Computed values

formula & space group & functional & result & experimental value \\
\hline
PtO2 & P-31m, no. 162 & DFT (r2SCAN) & ΔHf -0.52 eV per atom & PtO2 (phase not stated): formation enthalpy -134 kJ/mol (298 K) \\
ScHf3N5 & Pbam, no. 55 & DFT (r2SCAN) & volume 12.0 A^3/atom & - \\
NiAl2SiO6 & R3, no. 146 & hybrid DFT (HSE06) & calculated band gap 5.70 eV & - \\
CoBr2 & I-42d, no. 122 & r2SCAN+rVV10 & crystal density 4.34 g/cm^3; formation energy ΔEcp relative to the most competing phases 32 meV per atom; energy of cohesion 3.25 eV per atom & CoBr2 (P-3m1): cohesive energy 2.99 eV per atom (heats of formation); CoBr2 (hexagonal, P-3m1): density 4.91 g/cm³ (298 K) \\